First-principles data

Formula  Symmetry  Case  Theory  Result
ordered MoS0.5Te1.5  P-3m1  biaxially strained by -2% in the (0001) plane  rVV10  volume 23.7 Å³ per atom
Au2Hf  I4/mmm  -  BLYP  energy of formation -0.56 eV per atom